Computed values

According to r²SCAN, copper at the Σ3 (112)[1-10] symmetric tilt grain boundary in fcc aluminum (solute concentration at the boundary of 1 atom/0.78 nm²) (remark: this method missed its lab check) has a minimum segregation energy over all sites, relative to a substitutional site in bulk Al (negative if bound) of -0.24 eV.